Calculated properties

Compound; Functional; Result
substitutional P on Si site 3 (1 Ti, 2 Ge and 2 Si neighbors) in plane 2 of the amorphous Ti0.62(Si,Ge)0.38/Si0.5Ge0.5 interface (sample 2); PET-MAD (a learned potential, unrelaxed); segregation energy relative to the bulk -0.0495 eV
silicon contacted by amorphous Zr0.50Si0.50 (sample 2) with Sn in place of Si at site 1 of plane 4 (4 neighboring Si atoms); r2SCAN (VASP, relaxed, cells: 2, spin orbit: False); "segregation energy relative to the bulk 0.0962 eV; electron SBH shift -0.0195 eV; volume expansion caused by the dopant 6.56 Å3"
P-doped a-Ni0.50Si0.50/Si contact sample 2 (dopant on Si site 4, layer 2, coordination: 1 Ni + 4 Si); r2SCAN (VASP, relaxed); "segregation energy relative to the bulk -0.598 eV; electron SBH shift -0.292 eV; volume expansion caused by the dopant 0.506 Å3"
silicon contacted by amorphous Ti0.50Si0.50 (sample 2) with Ga in place of Si at site 1 of plane 3 (4 neighboring Si atoms); HSE06 + spin-orbit coupling; "segregation energy relative to the bulk -1.31 eV; electron SBH shift 0.256 eV"
Se for Si in plane 2 (site 1, with 1 Ge and 3 Si as neighbours) at a contact of amorphous Ti0.50(Si,Ge)0.50 on Si0.5Ge0.5, wide sample 3; r2SCAN (VASP, relaxed); "segregation energy relative to the bulk -1.62 eV; electron SBH shift -0.182 eV; volume expansion caused by the dopant 6.30 Å3"
C for Ge in plane 4 (site 3, with 2 Ge and 2 Si as neighbours) at a contact of amorphous Ti0.50(Si,Ge)0.50 on Si0.5Ge0.5, sample 1; HSE06 + spin-orbit coupling; "segregation energy relative to the bulk 0.0755 eV; electron SBH shift 0.061 eV"
selenium atom replacing silicon at film site 1, with 4 titanium and 3 silicon neighbours, in wide sample 1 of an amorphous Ti0.50Si0.50 contact to silicon; r2SCAN (VASP, unrelaxed); "segregation energy relative to the bulk -1.32 eV; electron SBH shift -0.00898 eV"
In for Si in plane 3 (site 2, with 4 Si as neighbours) at a contact of amorphous Ni0.50Si0.50 on Si, sample 4; r2SCAN (VASP, relaxed, spin orbit: False); "segregation energy relative to the bulk -0.414 eV; electron SBH shift 0.147 eV; volume expansion caused by the dopant 5.72 Å3"